Computed values

At the HSE06 hybrid DFT level, hydrogen interstitial (H_i) in amorphous InGaZnO$_4$ (mean over 10 sites with 2 Zn around the site, Fermi level at the conduction band minimum, against ½H2) (remark: a learned potential made the glass; not checked against measurements) shows a DFE in charge state -1 (hydride only in charge state -1) of 1.15 eV.
At the r2SCAN+rVV10 level, SiPh(OMe)3 adsorbed on amorphous SiO2 with 4.1 Si-CH3 per nm² (non-dissociative adsorption, θ = 0.69 nm⁻²) (remark: one small patch, and a learned potential made the glass) shows an adsorbate charge state from Bader charge analysis (net charge, electron gain negative) of 0.03 e and a ΔE$_{vac}$ on adsorption of -0.02 eV.